Simulation summary

Calculations on trigonal Ge$_4$Sn$_2$SeTe$_5$ in P3m1 with MACE-MPA-0 (machine-learned potential) (remark: without LO-TO splitting) yield an ω$_{max}$(Γ) of 177 cm⁻¹.
Calculations on hexagonal LiBaSb in P$\bar{6}$m2 (keeping the LiBaAs lattice) with rev-vdW-DF2 (remark: without LO-TO splitting) yield an ω$_{max}$(Γ) of 436 cm⁻¹.